DFT results

| Formula | Space group | System | Theory | Calculated bandgap [eV] |
|---|---|---|---|---|
| trigonal InGa2Al3N6 | P3m1 | - | DFT-HSE06 | 2.59 |
| C7H10N2O2 | P-1 | at 4 GPa | DD-r2SCANH | 7.49 |
| monoclinic AsSeF | P2_1 | - | rMS-RPBEl | 1.68 |
| orthorhombic Ir6Al5Si | Cmmm | - | DFT-HSE06 | 0.00 |